DFT results

C dangling bond (three Si back bonds) near the interface of SiO2 with the polar faces of 4H-SiC, 0.8 Å into the 4H-SiC from interface 2, the C face, (000-1), of 4H-SiC against SiO2, total charge 0, reaction: among the atoms of C• + HCl, a step that breaks Cl-H and forms Si-Cl and O-H by r2SCAN+rVV10 (remark: one path at one site in one model; a more direct path may be much lower; not checked against measurements) → activation energy of the forward reaction 1.58 eV, Ea,rev 0.32 eV
Ge DB backed by three Ge atoms near the Ge(001)/Al2O3 interface, 0.7 Å into the Ge from interface 1, the upper (001) face of Ge against Al2O3, total charge 0, reaction: Ge• + H2O → Ge-OH + H by HISS (remark: one path at one site in one model; the released atom ends up bonded, not free; the start is hardly a minimum; not checked against measurements) → activation energy of the forward reaction 0.02 eV, ΔE_rxn -0.78 eV
near-interface Si dangling bond with three O neighbours in SiO2/Si(001) (model 2), 2.6 Å into the amorphous SiO2 from interface 1, total charge 0, reaction: Si• + NH3 → Si-NH2 + H by DFT-r2SCAN (remark: one path at one site in one model; the released atom ends up bonded, not free; an end point may not be fully relaxed; a higher saddle may be missing; more than one step, with one saddle converged; not checked against measurements) → activation energy of the forward reaction 0.55 eV
Ga dangling bond (back-bonds to two As and one O) near Al2O3 on In0.5Ga0.5As(001) with a cation-terminated surface, 0.5 Å into the In0.5Ga0.5As from interface 2, the lower cation-terminated (001) face of In0.5Ga0.5As against Al2O3, total charge 0, reaction: Ga-H + H′2 → Ga-H′ + HH′ by DFT-r2SCAN (remark: one path at one site in one model; the reactants have a lower arrangement; not checked against measurements) → activation energy of the forward reaction 0.22 eV, ΔE_rxn -0.49 eV
near-interface V_N, Si3N4 on the polar faces of GaN, 0.8 Å into the GaN from interface 2, the N face, (000-1), of GaN against Si3N4, total charge +1, reaction: the N vacancy + H2 → 2 H on its cations by HISS (remark: one path at one site in one model; the H2 is bound to the site; not checked against measurements) → activation energy of the forward reaction 0.06 eV, Ea,rev 1.56 eV, ΔE_rxn -1.50 eV
silicon dangling bond with two Si neighbors and one O neighbor, near the interface of a HfO2/SiO2 bilayer on Si(001), 0.6 Å into the Si from interface 1, the upper (001) face of Si against SiO2, total charge 0, reaction: Si• + H2 → Si-H + H by RPBE (remark: one path at one site in one model; the released atom ends up bonded, not free; the same calculation in HSE06 missed its lab check) → activation energy of the forward reaction 1.18 eV, Ea,rev 0.58 eV, ΔE_rxn 0.60 eV
regular Al-O bond near the interface between a-Al2O3 and the bixbyite-structure In2O3(001) beneath it, 0.4 Å into the amorphous Al2O3 from interface 1, total charge 0, reaction: Al-O + H2 → Al-H + H-O by RPBE (remark: one path at one site in one model; the bonds that change differ from those named; not checked against measurements) → activation energy of the forward reaction 1.09 eV, Ea,rev 0.15 eV, ΔE_rxn 0.94 eV
Si dangling bond back-bonded to two N and one O near the Si4O5N2/Si(001) interface, 1.9 Å into the amorphous Si4O5N2 from interface 1, total charge +1, reaction: Si-H + H on an anion → bare Si + H2 by HISS (remark: one path at one site in one model; the bonds that change differ from those named; the reactants have a lower arrangement; not checked against measurements) → activation energy of the forward reaction 1.16 eV, ΔE_rxn -0.04 eV
a regular O atom near the interface of amorphous HfO2 on amorphous InGa3Zn2O8, 2.6 Å into the amorphous InGa3Zn2O8 from interface 2, total charge +1, reaction: O-H → H on another O, sought towards the channel's middle by HISS (remark: one path at one site in one model; not checked against measurements) → activation energy of the forward reaction 0.60 eV, Ea,rev 0.19 eV, ΔE_rxn 0.41 eV
non-defect Ge–Ge bond near the interface of Ge(001) covered by GeO2, 1.1 Å into the Ge from interface 1, total charge 0, reaction: Ge-Ge + H2O → Ge-OH + H-Ge by r2SCAN+rVV10 (remark: one path at one site in one model; an end point may not be fully relaxed; not checked against measurements) → activation energy of the forward reaction 2.49 eV, Ea,rev 0.97 eV, ΔE_rxn 1.52 eV
non-defect Al-O bond near the interface of a-Al2O3 covered by a-HfO2, 0.3 Å into the amorphous Al2O3 from interface 2, total charge 0, reaction: among the atoms of Al-O + H2, a step that breaks H-H and forms Hf-H, Hf-H and O-H by DFT-HSE06 (remark: one path at one site in one model; a more direct path may be much lower; not checked against measurements) → activation energy of the forward reaction 1.37 eV, Ea,rev 0.53 eV
near-interface oxygen vacancy in a-SiO2/a-InGaZnO4, structural model 2, 1.8 Å into the amorphous SiO2 from interface 1, total charge 0, reaction: Si-Si + HCl → Si-Cl + H-Si by RPBE (remark: one path at one site in one model; may include a change elsewhere in the stack; not checked against measurements) → activation energy of the forward reaction 0.45 eV, Ea,rev 2.93 eV, ΔE_rxn -2.48 eV
Si dangling bond back-bonded to two O atoms and one Si atom near the SiO2/Si0.75Ge0.25(110) interface (Si0.75Ge0.25 strained to Si), 1.4 Å into the amorphous SiO2 from interface 1, total charge 0, reaction: Si-H + H′2 → Si-H′ + HH′ by HISS (remark: one path at one site in one model; the same calculation in HSE06 missed its lab check) → activation energy of the forward reaction 2.18 eV, Ea,rev 2.57 eV, ΔE_rxn -0.39 eV
silicon dangling bond backed by two Si and one Ge near the interface of HfO2/SiO2 on Si0.75Ge0.25(001) biaxially strained to Si, 0.4 Å into the Si0.75Ge0.25 from interface 1, the upper (001) face of Si0.75Ge0.25 against SiO2, total charge 0, reaction: Si-H → bare Si + H on a nearby anion by RPBE (remark: one path at one site in one model; the same calculation in HSE06 missed its lab check) → activation energy of the forward reaction 2.47 eV, Ea,rev 0.42 eV, ΔE_rxn 2.05 eV
O-vacancy defect near the interface of an amorphous Al2O3 film on amorphous InGaZnO4, 2.4 Å into the amorphous InGaZnO4 from interface 1, total charge 0, reaction: the O vacancy + H2 → 2 H on its cations by RPBE (remark: one path at one site in one model; the H2 is bound to the site; may include a change elsewhere in the stack; the start is hardly a minimum; the reactants have a lower arrangement; not checked against measurements) → activation energy of the forward reaction 0.01 eV, ΔE_rxn -1.38 eV
a Ga dangling bond (backed by three N) near the interface of Si3N4 on the polar faces of Al0.25Ga0.75N, 0.6 Å into the Al0.25Ga0.75N from interface 1, the metal face, (0001), of Al0.25Ga0.75N against Si3N4, total charge 0, reaction: among the atoms of Ga• + HF, a step that breaks Al-H and N-H and forms H-H by DFT-r2SCAN (remark: one path at one site in one model; a more direct path may be much lower; a carrier stays in the bands, so the reacting atoms have another charge; not checked against measurements) → activation energy of the forward reaction 0.94 eV, Ea,rev 0.06 eV